{"formula": "monoclinic Zn2Pt3NiLa4", "sg": "#8", "xc": "DFT (PBEsol)", "mean Ni–neighbor distance (10 nearest neighbors) [Å]": 2.902, "mean Pt–neighbor distance (10 nearest neighbors) [Å]": 2.942}
{"formula": "monoclinic Ga2PtNi3Ca4", "sg": "#8", "xc": "r2SCAN meta-GGA", "mean Ni–neighbor distance (10 nearest neighbors) [Å]": 2.836, "mean Pt–neighbor distance (10 nearest neighbors) [Å]": 2.863}